Simulation summary

compound	space group	theory	heat of formation [eV per atom]
SrNi2Ga3	Cmcm	r²SCAN	-0.51